B3LYP-D4/C-PCM with no outer waters gives the [Bi(NO3)2(H2O)4]⁺ cation in water (distorted dodecahedral, singlet, ligand bound by 4 O; ligand, in any protonation state: nitrate) a shortest Bi–O(ligand) bond length of 2.561 Å, a longest Bi–O_L distance of 2.577 Å, a shortest Bi–O(water) distance of 2.468 Å and a d_max(Bi–OH2) of 2.481 Å.